DFT results

Within LAK with a full core hole on r2SCAN geometries, an O atom (neighbours Ga at 1.87 Å (which has 4 O), Zn at 1.94 Å (5 O), Zn at 2.07 Å (4 O)) in InGaZnO4 in the amorphous phase (pristine structure from quench run 5, 1 eV line broadening, absolute energy scale set by the measured peak of ZnO) (remark: not checked against measurements; a learned potential made the glass) is found to have a σ_peak (O K-edge absorption, 1st of 3 peaks) of 1.25 Mb, an O K-edge absorption cross section at the 2nd of 3 peaks of 0.50 Mb and an O K-edge XANES peak cross-section (peak 3 of 3) of 0.58 Mb.